formula	space group	method	Sr2AuAsO6–Ca2AuAsO6 mixing energy (C2/m endmembers as reference) [meV/atom]
AuCaSrAsO6	Cm, #8	PBEsol	8.239